Simulation summary

Ba4SrO5 (I4/m, #87) by DFT (r2SCAN) -> E_f -2.79 eV/atom
CaTh4Bi5 (Immm) by DFT (r2SCAN) -> E_f -0.85 eV/atom
SrAg (Cmcm, #63) by DFT (r2SCAN) -> E_f -0.29 eV/atom
La4CoNi (P21/m) by DFT (r2SCAN) -> E_f -0.08 eV/atom
LaPtAg (Cmcm, #63) by DFT (r2SCAN) -> E_f -0.81 eV/atom
ε-Fe2N-type V2C by DFT (r2SCAN) -> E_f -0.56 eV/atom [experimental value: V2C (phase not stated): formation enthalpy -35.4 kcal/mol (298 K)]
HoZnIn5 (P4/mmm, #123) by r²SCAN+rVV10 -> E_f -0.25 eV/atom
LaNiCl (P-3m1, #164) by r²SCAN+rVV10 -> E_f -1.40 eV/atom
MgZr5Ru6 (Immm) by DFT (r2SCAN) -> E_f -0.64 eV/atom
Pd2Al13 (P-1, #2) by DFT (r2SCAN) -> E_f -0.21 eV/atom
TmCo2Ga3 (P6/mmm, #191) by DFT (r2SCAN) -> E_f -0.41 eV/atom
β-SnSe (Cmcm) by r²SCAN+rVV10 -> E_f -0.46 eV/atom [experimental value: formation enthalpy -94.5 kJ/mol (β, 298 K)]